Calculated properties

Calculations on RhPd14Ag (Amm2) with DFT-PBEsol yield a density of states within about 0.4 eV of the Fermi level of 1.653 states/eV per atom, a spin polarisation near the Fermi level of -4.12 % and a largest spin moment on one atom of 0.308 μB.
With DFT-PBEsol, we obtain for iridium at the platinum position (site 1 of 2) in Pt4Cu3 (I4/mmm) (substitution level 1/20) a density of states within about 0.4 eV of the Fermi level of 0.944 states/eV per atom.
Calculations on Pd3CuSe6 (R3) with hybrid DFT (HSE06) yield a density of states within about 0.4 eV of the Fermi level of 0.309 states/eV per atom.
With hybrid DFT (HSE06), we obtain for antimony at the nickel position in Ni2B (I4/mcm) (substitution level 1/16) a density of states within about 0.4 eV of the Fermi level of 0.278 states/eV per atom.
Calculations on V4ZnGeC2 (P-6m2) with DFT (r2SCAN) yield a density of states within about 0.4 eV of the Fermi level of 0.632 states/eV per atom.
With DFT-PBEsol, we obtain for Ti3VAl2C2 (P-3m1) a density of states within about 0.4 eV of the Fermi level of 0.451 states/eV per atom, a shear modulus (Hill average) of 119.3 GPa, a Young's modulus (Hill average) of 283.9 GPa, an elastic constant C11 of 307.7 GPa, an elastic constant C12 of 64.24 GPa and an elastic constant C13 of 86.23 GPa.
With DFT (r2SCAN), we obtain for a neutral Ti vacancy (site 2 of 2) in Ta2Ti3C5 (R-3m) (40-atom cell) a density of states within about 0.4 eV of the Fermi level of 0.244 states/eV per atom.
With DFT-PBEsol, we obtain for ScPd5In2 (I4/mmm) a density of states within about 0.4 eV of the Fermi level of 0.320 states/eV per atom.
Calculations on Ir3Rh15Al17Ga (Cm) with DFT-PBEsol yield a density of states within about 0.4 eV of the Fermi level of 0.349 states/eV per atom.
With optB88-vdW, we obtain for Sc4SbTe3 (Cmmm) a density of states within about 0.4 eV of the Fermi level of 0.732 states/eV per atom.
With r2SCAN+D3(BJ), we obtain for ordered Sn0.3125Ge0.375Si0.3125 (P3m1) a density of states within about 0.4 eV of the Fermi level of 0.109 states/eV per atom.
With DFT-PBEsol, we obtain for ordered PtTe0.5Se0.5 (P-6m2) a density of states within about 0.4 eV of the Fermi level of 0.553 states/eV per atom and an energy of mixing from PtTe and PtSe in the P63/mmc structure of 2.752 meV/atom.
Calculations on Au8Sn2SiGeSb4 (C2/m) with HISS yield a density of states within about 0.4 eV of the Fermi level of 0.358 states/eV per atom.
With r2SCAN+rVV10, we obtain for Mg2Rh2Al (P4/mbm) a density of states within about 0.4 eV of the Fermi level of 0.258 states/eV per atom.
With v2-sregTM, we obtain for a neutral Cr-on-Zr antisite in CrTiZrN3 (I4mm) (30-atom cell) a density of states within about 0.4 eV of the Fermi level of 0.385 states/eV per atom, a spin polarisation near the Fermi level of -11.72 %, a net spin moment of the cell of 13.09 μB and a largest spin moment on one atom of 2.497 μB.
Calculations on a neutral Cu-on-Co antisite in Y5Co2Cu (Fmmm) (32-atom cell) with HSE03 yield a density of states within about 0.4 eV of the Fermi level of 0.885 states/eV per atom.